SnMoS2Se2 (space group P3m1), Sb atom occupying a Sn lattice site, 1 of 4 replaced by LDA -> near-Fermi-level density of states (DOS, window half-width ≈ 0.4 eV) 0.213 states/eV per atom
trigonal iridium ditelluride by rev-vdW-DF2 (remark: doubtful) -> near-Fermi-level density of states (DOS, window half-width ≈ 0.4 eV) 0.539 states/eV per atom
Nb2MoN3 (space group Cmcm) by PBE -> near-Fermi-level density of states (DOS, window half-width ≈ 0.4 eV) 0.347 states/eV per atom
Mo3Ir (space group Pm-3n), Pt substituting for Ir, 12.5% Pt by PBEsol -> near-Fermi-level density of states (DOS, window half-width ≈ 0.4 eV) 1.063 states/eV per atom
silver arsenide (space group P63/mmc), neutral Ag interstitial, supercell size: 24 atoms by r²SCAN -> near-Fermi-level density of states (DOS, window half-width ≈ 0.4 eV) 0.242 states/eV per atom
Hf2ZrC2N (space group C2/m) by WC -> near-Fermi-level density of states (DOS, window half-width ≈ 0.4 eV) 0.210 states/eV per atom
NbWMo2S8 (space group Pmm2) by r²SCAN+D3(BJ) (remark: doubtful) -> near-Fermi-level density of states (DOS, window half-width ≈ 0.4 eV) 0.252 states/eV per atom
WMo2 (space group P-3m1), Cr atom occupying a W lattice site, doped with 25% chromium by rev-vdW-DF2 -> near-Fermi-level density of states (DOS, window half-width ≈ 0.4 eV) 0.675 states/eV per atom
MnFeCo6Pt2Ni6 (space group I-42m) by PBE -> near-Fermi-level density of states (DOS, window half-width ≈ 0.4 eV) 1.237 states/eV per atom, spin polarisation near the Fermi level -36.85 %, largest local magnetic moment (spin contribution) 2.795 Bohr magnetons
spinel iron chromite by PBEsol (remark: doubtful) -> near-Fermi-level density of states (DOS, window half-width ≈ 0.4 eV) 0.451 states/eV per atom, spin polarisation near the Fermi level 85.71 %
Pd2Cu3 (space group P4/mmm), Au atom occupying a Cu lattice site (site 2 of 4), doped with 16.7% gold by LDA (remark: doubtful) -> near-Fermi-level density of states (DOS, window half-width ≈ 0.4 eV) 0.481 states/eV per atom
tungsten phosphide (space group P-6m2), neutral P-on-W antisite defect, supercell size: 36 atoms by PBEsol -> near-Fermi-level density of states (DOS, window half-width ≈ 0.4 eV) 0.385 states/eV per atom
NiCuAl3 (space group P-3m1), Au atom occupying a Cu lattice site, 1 of 6 replaced by SCAN -> near-Fermi-level density of states (DOS, window half-width ≈ 0.4 eV) 0.197 states/eV per atom
2H-lanthanum dibromide by r²SCAN+rVV10 (remark: doubtful) -> near-Fermi-level density of states (DOS, window half-width ≈ 0.4 eV) 0.866 states/eV per atom
ordered Ta0.25Nb0.75 (space group Fm-3m) by r²SCAN -> near-Fermi-level density of states (DOS, window half-width ≈ 0.4 eV) 1.332 states/eV per atom
TaNb2N3 (space group P-6m2), W atom occupying a Ta lattice site, 1 of 4 replaced by r²SCAN -> near-Fermi-level density of states (DOS, window half-width ≈ 0.4 eV) 0.084 states/eV per atom
Ag2CuAl9 (space group P4/mmm) by r²SCAN (remark: doubtful) -> near-Fermi-level density of states (DOS, window half-width ≈ 0.4 eV) 0.366 states/eV per atom
hP12-tungsten diboride by rSCAN -> near-Fermi-level density of states (DOS, window half-width ≈ 0.4 eV) 0.260 states/eV per atom
ThAu2Al2 (space group Cmme), Cd atom occupying an Au lattice site (5-fold site), 1 of 12 replaced by PBEsol -> near-Fermi-level density of states (DOS, window half-width ≈ 0.4 eV) 0.403 states/eV per atom
ZnIn3Se3S (space group Pm-3m) by r²SCAN -> near-Fermi-level density of states (DOS, window half-width ≈ 0.4 eV) 0.322 states/eV per atom, max. Γ phonon freq. (computed cell) 180.2 cm^-1
SrZn13 (space group Fm-3c), neutral Sr interstitial, supercell size: 28 atoms by PBEsol -> near-Fermi-level density of states (DOS, window half-width ≈ 0.4 eV) 0.245 states/eV per atom
ordered LaMg0.75Zn0.25 (space group Im-3m), neutral La vacancy, supercell size: 32 atoms by r²SCAN -> near-Fermi-level density of states (DOS, window half-width ≈ 0.4 eV) 0.988 states/eV per atom
Ti2CN (space group R-3m), neutral Ti vacancy (next to 6 C), supercell size: 32 atoms by r²SCAN+rVV10 -> near-Fermi-level density of states (DOS, window half-width ≈ 0.4 eV) 0.263 states/eV per atom
nickel disilicide (space group Fm-3m), neutral C interstitial, supercell size: 24 atoms by PBEsol -> near-Fermi-level density of states (DOS, window half-width ≈ 0.4 eV) 0.275 states/eV per atom
ordered Hf0.5Ti0.5Si2 (space group F222), neutral O interstitial, supercell size: 36 atoms by PBE -> near-Fermi-level density of states (DOS, window half-width ≈ 0.4 eV) 0.320 states/eV per atom
Y2Al3SnSi (space group Cm), Sb substituting for Sn, 1 in 4 by r²SCAN -> near-Fermi-level density of states (DOS, window half-width ≈ 0.4 eV) 0.265 states/eV per atom
cubic rhenium trioxide, Ta atom occupying a Re lattice site, doped with 25% tantalum by LDA -> near-Fermi-level density of states (DOS, window half-width ≈ 0.4 eV) 0.178 states/eV per atom
nickel monoaluminide (space group R-3m), (0001) biaxial strain ε = +1.6% (a {111} plane of the underlying cubic structure) by PBE -> near-Fermi-level density of states (DOS, window half-width ≈ 0.4 eV) 0.503 states/eV per atom
CsCl-type AgY by PBEsol -> near-Fermi-level density of states (DOS, window half-width ≈ 0.4 eV) 0.850 states/eV per atom
Hf3CN2 (space group Immm) by AM05 -> near-Fermi-level density of states (DOS, window half-width ≈ 0.4 eV) 0.248 states/eV per atom
iron palladium (space group R-3m) by PBE -> near-Fermi-level density of states (DOS, window half-width ≈ 0.4 eV) 0.974 states/eV per atom, spin polarisation near the Fermi level -65.07 %, largest local magnetic moment (spin contribution) 2.911 Bohr magnetons; vs expt.: FePd (CuAuI type, P4/mmm): ordered moment 2.85 μB (for Fe)
SnPt2Se6 (space group C2/m) by PBE+D3(BJ) (remark: doubtful: the average over energy may be far from the value at the Fermi level itself, and can even change the other way) -> near-Fermi-level density of states (DOS, window half-width ≈ 0.4 eV) 0.071 states/eV per atom